Simulation summary

Within one-shot HSE06 on r2SCAN+rVV10 orbitals and geometries, a substrate-free ZrO2 film 6 cation layers thick, cut parallel to the (001) plane of the antipolar Pbca crystal (hkl for a 10.1 × 5.3 × 5.1 Å cell, adsorbate-free, 2 Zr → Y substitution + 1 O vacancy per 53 Å² cell, Y in cation layer 1 from the surface) (remark: not checked against measurements; includes a lasting rearrangement of the host) is found to have a solution energy (taking up bixbyite Y2O3 and giving off monoclinic ZrO2) of -0.220 eV per Y.

An O atom (bonded to 2 Ga and 1 Zn; 2.79 Å from the defect) at an O vacancy holding one H (charge +1; as H on metal; the missing O was bonded to 2 Ga and 1 Zn; nearest metals Ga at 1.9 Å, Zn at 2.0 Å, Ga at 2.5 Å, Ga at 2.5 Å and Zn at 3.5 Å) in amorphous Ga-Zn oxide (Ga:Zn = 2:1) was studied in LAK on r2SCAN geometries (remark: such values missed their lab check; a learned potential made the glass; includes a lasting rearrangement of the glass), where its quadrupole coupling C_Q of ¹⁷O equals 5.65 MHz.

Within harmonic transition-state theory on RPBE//rev-vdW-DF2, BBr2(ads) → BBr(ads) + Br(ads) on the Mo(111) surface (remark: no saddle was found on the path; a reactant or product has no intact minimum; further bonds break past the saddle) is found to have a log10 of the forward rate constant in s⁻¹ (200 °C) of 13.0, a log10 of the forward rate constant in s⁻¹ (300 °C) of 13.1 and a log10 of the forward rate constant in s⁻¹ (400 °C) of 13.1.

diffusion of Si along the (10-12)[1-210] symmetric tilt GB in hcp Ru was studied in RPBE (remark: the same calculation in r2SCAN missed its lab check), where its migration barrier of the pair of substitutional Si and a vacancy on Ru sites (along [1-210]) equals 2.04 eV, its migration barrier of the pair of substitutional Si and a vacancy on Ru sites (along [10-1-1]) equals 2.56 eV and its migration barrier of the Si interstitial or interstitialcy (along [1-210]) equals 0.77 eV.

Within hybrid DFT (HSE06), a Mn–P defect pair (Mn(Ga)–P(N)) in α-GaN (charge +1, spin 3/2, about Cs symmetry, nucleus: Ga with 3 N at 1.92 to 1.93 Å and 1 P at 2.25 Å, 3.72 Å from the atom with the most spin, mean of 2 alike) (remark: the isotropic part lacks core polarization) is found to have a principal ⁶⁹Ga hyperfine value (smallest in size) of 11.4 MHz, a principal ⁶⁹Ga hyperfine value (middle in size) of 11.4 MHz and a principal ⁶⁹Ga hyperfine value (largest in size) of 15.4 MHz.

Within rev-vdW-DF2//r2SCAN+rVV10, the reaction O-H* + B(NMe2)3 → O-B(NMe2)2* + HNMe2 (first ligand exchange) on hydroxylated α-Al2O3(0001) with 15.3 bridging OH per nm² (1.37 nm² supercell) (remark: r2SCAN+rVV10 missed its lab check on barriers) is found to have an activation barrier (from the adsorbed state) of 1.80 eV, a transition-state energy (relative to the separated reactants) of 1.11 eV, a reverse barrier (from the adsorbed products) of 1.20 eV and an overall barrier (largest rise from any state to a later one, desorption included) of 1.80 eV.

Within r2SCAN+rVV10//rev-vdW-DF2, CH3CHOH adsorbed at Ir(111) with 2.5 nm⁻² of pre-adsorbed Me-amd (1.61 nm² cell, Me-amd: N,N'-dimethylacetamidinate) (remark: the same calculation in rev-vdW-DF2 missed its lab check on clean surfaces; the clean surface's cell may differ in width) is found to have a change in adsorption energy from the clean surface (positive if weaker) of 0.30 eV.

Within r2SCAN+rVV10, a 3-atom Mn cluster on bare Si(100), with buckled dimers (p(2×2)) (lowest form found, unreacted with the surface) (remark: this method missed its lab check; an atom lies within the surface; the intact adatom is only metastable; the flat form isn't level) is found to have a binding energy per atom against isolated adatoms (positive if bound) of 0.14 eV.

the outward O diffusion step at the CoAl(110) surface terminated by Al and Co (4.4 oxygen adatoms per square nanometer (3 per cell), all left on the surface but the most weakly bound, which reaches its best buried site no deeper than 2.15 Å from its best site 2.15 to 4.3 Å down) was studied in BEEF-vdW on rescaled rev-vdW-DF2 geometries (remark: not checked against measurements; magnetic, but relaxed without spin; not the effective barrier, as the route passes a lower minimum that would trap the atom), where its energy of the saddle point relative to the starting site (without zero-point energy) equals 0.10 eV.

Within harmonic transition-state theory on rev-vdW-DF2, the reaction HfH(cyclo[CCHCHCHCH])Cp(NH)Cl* → Hf(cyclo[CCHCHCHCH])Cp(NH)Cl* + H* on Hf/N-terminated HfN(100) (remark: this method missed its lab check on barriers; the saddle has no imaginary mode on a rigid slab) is found to have a log10 of the forward rate constant in s⁻¹ (200 °C) of 2.7, a log10 of the forward rate constant in s⁻¹ (300 °C) of 4.4, a log10 of the forward rate constant in s⁻¹ (400 °C) of 5.6 and a log10 of the backward rate constant in s⁻¹ (300 °C, per site at unit coverages) of 10.1.

Within r2SCAN ΔSCF, Li on Ga's site next to interstitial H in beta-Ga2O3 in C2/m (charge -1, on the Ga site with 4 O at 1.84 to 1.87 Å, atom: Li with 4 O at 1.82 to 2.05 Å, part of the defect) (remark: such values missed their lab check, which had only other elements) is found to have a core-level Li 1s binding-energy shift (relative to Li on Ga's site at charge -2) of -0.15 eV, an initial-state part of the Li 1s shift (relative to Li on Ga's site at charge -2) of 0.00 eV and a final-state (screening) part of the Li 1s shift (relative to Li on Ga's site at charge -2) of -0.15 eV.

thermal ALD of RuAl on Al-terminated RuAl(100) from Ru(C6H6)(chd), then Al(C2H5)3 (doses: 10 Pa for 2 s then 100 Pa for 10 s, with 5 s purges, chd: 1,3-cyclohexadiene) was studied in a mean-field microkinetic model on r2SCAN+rVV10//rev-vdW-DF2 (worse than guessing on published processes) (remark: this model missed its lab check; growth from the precursor alone may be false; the model has no sink for the precursor's carbon, so any that stays limits growth; the cycles deposit an excess of the co-reactant's metal, with solid Al4C3 favoured; the co-reactant alone keeps depositing its own metal), where its net Al growth per cycle (400 °C) equals 65000 atoms/nm² and its net Ru growth per cycle (400 °C) equals 0.045 atoms/nm².